* non-crystalline InGaZnO4, In atom (bonded to 6 O at 2.16 to 2.23 Å), quenched sample no. 2, free of defects: HSE06 on r2SCAN geometries (remark: such values missed their lab check, which had only other elements; a learned potential made the glass; the sign means little, as η is near 1) ¹¹⁵In quadrupolar coupling constant C_Q 78 MHz